According to PBEsol, CePd₂Al₈ [C2/m, #12] has a volume per atom of 17.3 Å³ per atom.